Simulation summary

| Formula | Space group | System | observed | Method | Remark | Result |
|---|---|---|---|---|---|---|
| Tl3NbO4 | Imm2, orthorhombic | - | - | GAM | - | effective mass of electrons 0.72 m_0 |
| Nb4TiMo | P-3m1, trigonal | - | - | MACE-MPA-0 (machine-learned potential) | - | ΔE_f -0.01 eV/atom |
| Hg4SSeTe2 | I-42m, tetragonal | +2.4% uniaxial strain along [110], other dimensions held | - | Stillinger-Weber (force field) | - | wavenumber of the lowest-lying optical phonon at the Brillouin zone centre (negative if imaginary) 59.20 1/cm |
| Pb2CdS2Se | P-3m1, trigonal | - | - | DFT (r2SCAN) | without LO-TO splitting | highest-frequency Γ mode without LO–TO splitting 245 1/cm |
| RbIn2ClBr2 | I4/mmm, tetragonal | - | - | DFT (r2SCAN) | - | hole conductivity effective mass (directional harmonic mean) 0.429 m_0 |
| KInH2F4 | I422 | - | - | mBEEF | - | hole conductivity effective mass (directional harmonic mean) 1.033 m_0 |
| BaLa3Al8 | P3m1, trigonal | - | - | DFT (r2SCAN) | - | N(E) within ~0.4 eV of E_F 0.576 states/eV per atom |
| HfNb5C3N3 | P3m1, trigonal | - | - | MACE-MPA-0 (machine-learned potential) | - | average volume per atom 11.3 Å^3/atom |
| 3C-SiC | F-43m, cubic | +1.5% biaxial strain in the (110) plane, other dimensions held | unstrained SiC (cubic, F-43m): smallest direct gap = 6.0 eV (300 K) | hybrid DFT (HSE06) | - | computed direct gap E_g,dir 5.528 eV |
| SiSn | Pnnm | - | - | DFT (PBEsol) | - | ΔE_f 0.12 eV/atom |
| PbF4 | I41/amd, tetragonal | - | - | r2SCAN0 | - | computed band gap E_g 4.65 eV |
| VPt5 | Cmmm, orthorhombic | - | - | DFT (r2SCAN) | - | a 3.863 Å; unit cell dimension b 11.80 Å; lattice parameter c 3.929 Å; density 19.02 g/cc; mean NN distance 2.711 Å |